DFT results

compound & case & theory & remark & ν̃_harm [cm-1] \\
\hline
amorphous SiO2 surface carrying 4.1 × 10¹⁴ OH/cm² & band of the symmetric N-C stretch of CH3 bonded to N (one mode per cell) at the reacting site after the step O-H* + SiMe3(NMe2) → O-SiMe2(NMe2)* + CH4, cell covering 1.5 square nanometres & GGA-PBEsol & such values missed their lab check in r2SCAN+rVV10; one small patch, and a learned potential made the glass; the product may have lower forms & 920 \\